formula  system  method  remark  ⟨ICOHP⟩ of Cl–In bonds, added Cl bound to 1 In [eV]  ⟨ICOBI⟩(Cl–In), added Cl, CN_In = 1
initially bare InP(110), after adsorbing 8.2 HCl per nm²  1.47 nm² cell  r2SCAN+rVV10  a rebuilt layer, which a real surface needn't reach; from a provisional projection  -5.48  0.81